Simulation summary

Compound	Symmetry	System	Functional	Remark	Result
Bi4V2O11	P-1	F incorporated on the O sublattice, Wyckoff 2i, x = 0.02, y = 0.76, z = 0.49, growth conditions giving the defect its lowest formation energy	r2SCAN with HSE06 band edges	further charges may be stable	formation energy with Fermi level at valence band top (charge +1) -1.92 eV
Ag3NbSe2S2	Cmm2	N incorporated on the Se sublattice, under the most favorable growth conditions for the defect	r2SCAN+rVV10 with HSE06 band edges	further charges may be stable	formation energy with Fermi level at valence band top (charge -1) 4.23 eV
LaTa3O9	C2/m	N on O's site, site 8j at 0.01 0.24 0.77, in the growth that favours it most	r2SCAN with HSE06 band edges	further charges may be stable	formation energy with Fermi level at valence band top (charge +3) -1.42 eV; formation energy with Fermi level at valence band top (charge +2) -0.35 eV; formation energy with Fermi level at valence band top (charge +1) 1.11 eV; formation energy with Fermi level at valence band top (charge 0) 2.49 eV; formation energy with Fermi level at valence band top (charge -1) 4.11 eV
InPS4	I-4	As incorporated on the S sublattice, under the most favorable growth conditions for the defect	r2SCAN with HSE06 band edges	-	formation energy with Fermi level at valence band top (charge +1) 0.96 eV; formation energy with Fermi level at valence band top (charge 0) 1.84 eV; formation energy with Fermi level at valence band top (charge -1) 3.75 eV